With DFT-r2SCAN, we obtain for PtPb4 (P4/nbm) a logarithmic moment ω_log of the Eliashberg spectral function at the r2SCAN level of 6.0 meV, a r2SCAN London penetration depth λL in the clean limit of 57 nm, a r2SCAN superconducting coherence length in the clean limit of 131 nm, a superconducting gap variation over the Fermi surface (r2SCAN) of 33 % and a λep⟨(ħω)²⟩ of 47 meV².

Calculations on LaRhH3 (Pm-3m) with DFT-r2SCAN yield a logarithmic moment ω_log of the Eliashberg spectral function at the r2SCAN level of 18.8 meV, a r2SCAN London penetration depth λL in the clean limit of 44 nm, a r2SCAN superconducting coherence length in the clean limit of 195 nm, a superconducting gap variation over the Fermi surface (r2SCAN) of 21 % and a λ⟨ω²⟩ (r2SCAN) of 1862 meV².

Calculations on Tl2Bi (P-62m) with DFT-r2SCAN yield a logarithmic moment ω_log of the Eliashberg spectral function at the r2SCAN level of 3.5 meV, a r2SCAN London penetration depth λL in the clean limit of 91 nm, a r2SCAN superconducting coherence length in the clean limit of 126 nm, a superconducting gap variation over the Fermi surface (r2SCAN) of 29 % and a λ⟨ω²⟩ (r2SCAN) of 24 meV².

With DFT-r2SCAN, we obtain for hexagonal Sr4NiPtCu2 (P-6m2) a logarithmic moment ω_log of the Eliashberg spectral function at the r2SCAN level of 10.2 meV and a λep⟨(ħω)²⟩ of 33 meV².

Calculations on cubic Li3Sn (Fm-3m) with DFT-r2SCAN yield a logarithmic moment ω_log of the Eliashberg spectral function at the r2SCAN level of 14.9 meV, a r2SCAN London penetration depth λL in the clean limit of 40 nm, a r2SCAN superconducting coherence length in the clean limit of 1620 nm and a λ⟨ω²⟩ (r2SCAN) of 277 meV².

With DFT-r2SCAN, we obtain for trigonal CuNb2Se4 (P3m1) a logarithmic moment ω_log of the Eliashberg spectral function at the r2SCAN level of 10.0 meV, a r2SCAN London penetration depth λL in the clean limit of 127 nm, a r2SCAN superconducting coherence length in the clean limit of 24 nm, a superconducting gap variation over the Fermi surface (r2SCAN) of 162 % and a λ⟨ω²⟩ (r2SCAN) of 222 meV².

Calculations on cubic Ca2RhH6 (Fm-3m) with DFT-r2SCAN yield a logarithmic moment ω_log of the Eliashberg spectral function at the r2SCAN level of 60.5 meV, a λ⟨ω²⟩ (r2SCAN) of 3105 meV² and a Bc(0 K) of 0 mT.

With DFT-r2SCAN, we obtain for Nb6RhIn (Pm-3) a logarithmic moment ω_log of the Eliashberg spectral function at the r2SCAN level of 13.8 meV, a r2SCAN London penetration depth λL in the clean limit of 94 nm, a r2SCAN superconducting coherence length in the clean limit of 8 nm, a superconducting gap variation over the Fermi surface (r2SCAN) of 29 % and a λ⟨ω²⟩ (r2SCAN) of 360 meV².

Calculations on rhombohedral YNb4TcRu4 (R-3m) with DFT-r2SCAN yield a logarithmic moment ω_log of the Eliashberg spectral function at the r2SCAN level of 13.6 meV, an intrinsic London penetration depth of 82 nm, a r2SCAN superconducting coherence length in the clean limit of 14 nm, a superconducting gap variation over the Fermi surface (r2SCAN) of 54 % and a λ⟨ω²⟩ (r2SCAN) of 289 meV².

Calculations on rhombohedral MoB4 (molybdenum tetraboride) (R-3m) with DFT-r2SCAN yield a logarithmic moment ω_log of the Eliashberg spectral function at the r2SCAN level of 39.8 meV and a λ⟨ω²⟩ (r2SCAN) of 938 meV².

Calculations on tetragonal Ti7InH4 (P4/mmm) with DFT-r2SCAN yield a logarithmic moment ω_log of the Eliashberg spectral function at the r2SCAN level of 16.8 meV, a r2SCAN London penetration depth λL in the clean limit of 89 nm, a r2SCAN superconducting coherence length in the clean limit of 540 nm and a λ⟨ω²⟩ (r2SCAN) of 349 meV².

Calculations on Ti4NbN5 (I4/m) with DFT-r2SCAN yield a logarithmic moment ω_log of the Eliashberg spectral function at the r2SCAN level of 28.0 meV, an intrinsic London penetration depth of 41 nm, a r2SCAN superconducting coherence length in the clean limit of 32 nm, a superconducting gap variation over the Fermi surface (r2SCAN) of 69 % and a λ⟨ω²⟩ (r2SCAN) of 1120 meV².

With DFT-r2SCAN, we obtain for tetragonal Li4RhH4 (I4/m) a logarithmic moment ω_log of the Eliashberg spectral function at the r2SCAN level of 42.7 meV, a λ⟨ω²⟩ (r2SCAN) of 2027 meV² and a Bc(0 K) of 0 mT.

Calculations on cubic CuSn3As4 (P-43m) with DFT-r2SCAN yield a logarithmic moment ω_log of the Eliashberg spectral function at the r2SCAN level of 9.0 meV, a r2SCAN London penetration depth λL in the clean limit of 71 nm, a r2SCAN superconducting coherence length in the clean limit of 249 nm, a superconducting gap variation over the Fermi surface (r2SCAN) of 40 % and a λ⟨ω²⟩ (r2SCAN) of 129 meV².

Calculations on rhombohedral HfTaC2 (R-3m) with DFT-r2SCAN yield a logarithmic moment ω_log of the Eliashberg spectral function at the r2SCAN level of 27.9 meV, a r2SCAN London penetration depth λL in the clean limit of 38 nm, a r2SCAN superconducting coherence length in the clean limit of 200 nm, a superconducting gap variation over the Fermi surface (r2SCAN) of 31 % and a λ⟨ω²⟩ (r2SCAN) of 1215 meV².

With DFT-r2SCAN, we obtain for hexagonal ScZrTc4 (P6_3mc) a logarithmic moment ω_log of the Eliashberg spectral function at the r2SCAN level of 14.6 meV, a r2SCAN London penetration depth λL in the clean limit of 76 nm, a r2SCAN superconducting coherence length in the clean limit of 13 nm, a superconducting gap variation over the Fermi surface (r2SCAN) of 26 %, a λ⟨ω²⟩ (r2SCAN) of 363 meV² and a depairing critical current density in the clean limit of 140 MA/cm².

Calculations on hexagonal Hf3Zr3RhIn2 (P-62m) with DFT-r2SCAN yield a logarithmic moment ω_log of the Eliashberg spectral function at the r2SCAN level of 9.6 meV, a r2SCAN London penetration depth λL in the clean limit of 80 nm, a superconducting coherence length in the clean limit of 37 nm, a superconducting gap variation over the Fermi surface (r2SCAN) of 79 % and a λ⟨ω²⟩ (r2SCAN) of 134 meV².

Calculations on hexagonal NaSn2 (P6/mmm) with DFT-r2SCAN yield a logarithmic moment ω_log of the Eliashberg spectral function at the r2SCAN level of 7.5 meV, a r2SCAN London penetration depth λL in the clean limit of 48 nm, a r2SCAN superconducting coherence length in the clean limit of 165 nm, a superconducting gap variation over the Fermi surface (r2SCAN) of 56 % and a λ⟨ω²⟩ (r2SCAN) of 81 meV².

With DFT-r2SCAN, we obtain for trigonal Sc3Zr2S4 (P-3m1) a logarithmic moment ω_log of the Eliashberg spectral function at the r2SCAN level of 17.6 meV, a r2SCAN London penetration depth λL in the clean limit of 58 nm, a r2SCAN superconducting coherence length in the clean limit of 96 nm, a superconducting gap variation over the Fermi surface (r2SCAN) of 78 % and a λ⟨ω²⟩ (r2SCAN) of 295 meV².

With DFT-r2SCAN, we obtain for trigonal LaTh2 (P-3m1) a logarithmic moment ω_log of the Eliashberg spectral function at the r2SCAN level of 7.2 meV, a r2SCAN London penetration depth λL in the clean limit of 51 nm, a r2SCAN superconducting coherence length in the clean limit of 35 nm, a superconducting gap variation over the Fermi surface (r2SCAN) of 38 % and a λ⟨ω²⟩ (r2SCAN) of 82 meV².